Simulation summary

We ran r2SCAN meta-GGA on an In atom (bonded to 6 O; to 5 O without the defect; 2.69 Å from the defect) at interstitial H (charge -1; as a hydroxyl; nearest metals In at 2.5 Å, In at 2.7 Å, Ga at 2.9 Å, In at 3.0 Å and Ga at 3.0 Å) in low-density amorphous InGaZnO₄ (5.53 g/cm³) (remark: such values missed their lab check, which had only other elements; a learned potential made the glass; it may ionize in a larger cell; metals trap two of the electrons, and in HSE06 such forms are almost never as stable as charge +1) and found that its quadrupole coupling C_Q of ¹¹⁵In is -313 MHz and its field-gradient asymmetry η is 0.10.